DFT results

Compound; Space group; System; Method; Remark; Result
ordered MnIr2In0.5Al0.5; #123; -; PBEsol; -; "calculated density 14.85 g/cc; average nearest-neighbor distance 2.615 angstrom; lattice constant a 4.272 angstrom; unit-cell parameter c 6.253 angstrom; ⟨d⟩ from the In site to its 8 NNs 2.716 angstrom"
MnCoFe2Ni2 intermetallic; #10; -; PBEsol; -; "calculated density 9.059 g/cc; average nearest-neighbor distance 2.435 angstrom; lattice constant a 4.267 angstrom; cell parameter along the b axis 2.446 angstrom; unit-cell parameter c 6.023 angstrom; angle between the a and c axes of the conventional cell 90.56 °"
Ta5MoSi2 (tantalum molybdenum silicide); #115; -; PBEsol; -; "calculated density 13.71 g/cc; average nearest-neighbor distance 2.592 angstrom; lattice constant a 5.050 angstrom; unit-cell parameter c 5.017 angstrom; ⟨d⟩ from the Ta site to its 14 NNs 2.928 angstrom"
Sb3Ga3N5As; #156; -; r²SCAN; -; "calculated density 5.493 g/cc; average nearest-neighbor distance 2.049 angstrom; lattice constant a 3.258 angstrom; unit-cell parameter c 23.65 angstrom; ⟨d⟩ from the Sb site to its 4 NNs 2.447 angstrom"
Ni2Ag2Sn3 intermetallic; #38; -; PBEsol; -; "calculated density 8.809 g/cc; average nearest-neighbor distance 2.681 angstrom; lattice constant a 3.922 angstrom; cell parameter along the b axis 3.958 angstrom; unit-cell parameter c 16.74 angstrom; d_avg (Ag site to first-shell neighbours) 2.833 angstrom"
ordered K0.5Na0.5Sr0.5Ca0.5Cl3; #146; -; HSE06; -; "calculated density 2.211 g/cc; average nearest-neighbor distance 2.815 angstrom; lattice constant a 7.370 angstrom; unit-cell parameter c 19.27 angstrom; ⟨d⟩ from the Cl site to its 4 NNs 2.931 angstrom"
HfMn3Mg8 intermetallic; #156; -; r²SCAN; -; "calculated density 3.548 g/cc; average nearest-neighbor distance 2.884 angstrom; lattice constant a 5.627 angstrom; unit-cell parameter c 9.176 angstrom; d_avg (Mg site to first-shell neighbours) 3.026 angstrom"
Ru2FeAl intermetallic; #225; +0.8% biaxial strain in the (110) plane; PBEsol; not the ground state; "calculated density 9.129 g/cc; average nearest-neighbor distance 2.551 angstrom; minimum first-shell distance around Al 2.553 angstrom; maximum first-shell bond length around aluminum 2.573 angstrom; ε_⊥ (normal to the (110) plane) -0.541 %"
LaLiCu2Ni2 intermetallic; #164; -; r²SCAN; -; "calculated density 6.888 g/cc; average nearest-neighbor distance 2.510 angstrom; lattice constant a 4.046 angstrom; unit-cell parameter c 6.636 angstrom; ⟨d⟩ from the Li site to its 12 NNs 2.644 angstrom"
Ge2SnTiO6; #225; -; r²SCAN; -; "calculated density 5.546 g/cc; average nearest-neighbor distance 2.107 angstrom; lattice constant a 7.875 angstrom; ⟨d⟩ from the Ge site to its 12 NNs 2.785 angstrom"
SrPt2Zn3 intermetallic; #12; -; r²SCAN; -; "calculated density 9.540 g/cc; average nearest-neighbor distance 2.644 angstrom; lattice constant a 15.22 angstrom; cell parameter along the b axis 4.294 angstrom; unit-cell parameter c 7.960 angstrom; angle between the a and c axes of the conventional cell 115.6 °"
FeIr4Si2 (iron iridium silicide); #166; -; PBEsol; -; "calculated density 15.19 g/cc; average nearest-neighbor distance 2.446 angstrom; lattice constant a 4.065 angstrom; d_avg (Ir site to first-shell neighbours) 2.631 angstrom"